DFT results

tetragonal Fe1 Mn1 Zn4 (P4/mmm) by DFT (PBEsol) => volume per atom 13 Å^3/atom
orthorhombic Al3 Cu1 Pt1 Ti1 (Pmm2) by PET-OMAD-S (machine-learned potential) => frequency of the lowest Γ-point optical mode (negative values denote imaginary frequencies) 122.3 cm^-1
monoclinic Te4 Ti1 Zr1 (P2/m) by rev-vdW-DF2 (remark: doubtful) => electronic DOS in a window of about ±0.2 eV centered on the Fermi energy 0.369 states/eV per atom
tetragonal Al1 As1 O1 Si1 (P4/nmm) by r2SCAN meta-GGA => ρ_calc 3.761 g/cm^3, nearest-neighbor distance averaged over all atoms 2.161 angstrom, lattice parameter along the a axis 3.461 angstrom, cell parameter along the c axis 10.76 angstrom, average distance from the Al site to its 4 nearest neighbors 1.894 angstrom
rhombohedral B2 P1 Sb1 (R3m) by M11-L => calculated direct band gap 1.076 eV
AgInTe2 (I-42d), -2.4% biaxial strain in the (100) plane, other dimensions held by DFT (PBEsol) => calculated direct band gap 0.176 eV [measured: unstrained AgInTe2 (I-42d): smallest direct gap = 1.12 eV (300 K, absorption)]
trigonal Ge1 Sn1 (P3m1), +0.75% biaxial strain in the (11-20) plane by GFN1-xTB (tight binding) => total energy per atom referenced to zero strain 0.981 meV per atom, average in-plane normal stress (+ tensile, − compressive) 0.781 GPa
hexagonal B4 Ta1 Y1 (P6/mmm) by r2SCAN meta-GGA => ρ(300 K) 8 micro-ohm cm
rhombohedral Ca1 Cl1 Na1 S1 (R3m) by optPBE-vdW => E_form -2.1 eV/atom
orthorhombic Al1 As3 B1 In1 (Pmn21), on the lattice of InAlBP3 by r2SCAN meta-GGA => nearest-neighbor distance averaged over all atoms 2.206 angstrom, first-shell ⟨d⟩ at the As site 2.236 angstrom
monoclinic C2 Nb1 V2 (C2/c) by DFT (PBEsol) (remark: without LO-TO splitting) => highest optical phonon frequency at Γ 728 cm^-1
monoclinic Se4 Sn2 Te2 Ti1 (C2/m), at 1.5 GPa by r2SCAN+D3(BJ) => frequency of the lowest Γ-point optical mode (negative values denote imaginary frequencies) 28.88 cm^-1
D022 TiAl3 by PET-MAD-S 1.6 (machine-learned potential) => volume per atom 16 Å^3/atom
tetragonal Cu2 Nb1 (I4/mmm) by BEEF-vdW => elastic constant C13 115.6 GPa, elastic constant C33 176.2 GPa, elastic constant C44 91.49 GPa, VRH Poisson's ratio 0.341, longitudinal sound velocity v_l (polycrystalline) 4.925 km/s, shear sound speed (polycrystalline) 2.420 km/s
trigonal La1 O6 Pb1 Sb1 (P312), on the lattice of LaSnSbO6 by r2SCAN meta-GGA => nearest-neighbor distance averaged over all atoms 2.046 angstrom, average distance from the Pb site to its 6 nearest neighbors 2.142 angstrom
Li2TiF6 (P-31m) by DFT (PBEsol) => frequency of the lowest Γ-point optical mode (negative values denote imaginary frequencies) 170.2 cm^-1, average ε_∞ 2.595, long-wavelength index of refraction (isotropic average) 1.611, signed birefringence (n_ε − n_ω) 0.019